First-principles data

AlCNbTi (P-6m2), biaxial ε∥ = -0.8%, (0001) plane | LDA | calculated band-gap energy 0.0 eV
hexagonal SZn, biaxial ε∥ = -1%, (10-10) plane | GGA-PBE | calculated band-gap energy 2.1 eV [observed: unstrained SZn (2H, P63mc): band gap 3.91 eV (2 K, gap at Gamma)]
ordered In0.5Ga0.375Al0.125N (Pm), strained +3% in shear between [001] and [010] | GGA-PBE | calculated band-gap energy 0.4 eV
Cl6Cs2SnSr (P4/mmm) | GGA-PBEsol | calculated band-gap energy 1.5 eV
ordered Ge0.5Si0.5O2 (P321) | GLLB-SC | calculated band-gap energy 7.0 eV
Au2BiSn (P-6m2) | revPBE | calculated band-gap energy 0.0 eV
MoN2Zr (P63/mmc) | GGA-PBE | calculated band-gap energy 0.0 eV
SiZr (Cmcm) | LDA | calculated band-gap energy 0.0 eV [observed: SiZr (B27, Pnma): band gap 0 eV (metallic, no gap)]
trirutile NiO6Ta2, without spin polarization | revTPSS | calculated band-gap energy 0.0 eV
CaO2 (I4/mmm) | PBE0@PBE | calculated band-gap energy 6.0 eV
MgCdZn2O4 (Pm), +3.6% uniaxial strain along [010], other dimensions held | HSE06@PBE | calculated band-gap energy 2.3 eV
cubic O3SrTi, biaxial ε∥ = +1.5%, (111) plane | LDA | calculated band-gap energy 1.7 eV [observed: unstrained O3SrTi (cubic perovskite, Pm-3m): band gap 3.25 eV]
O6Pb2SnZr (Amm2) | GGA-PBEsol | calculated band-gap energy 2.3 eV
ZnSiN2 (R3m), +2.4% biaxial strain in the (0001) plane, other dimensions held | PBE0@PBE | calculated band-gap energy 2.6 eV
GeO8Si2Zr (Cmm2) | RPBE | calculated band-gap energy 2.3 eV
Hf2OS3 (P21), biaxial ε∥ = -1.6%, (100) plane | HSE06@PBE | calculated band-gap energy 2.2 eV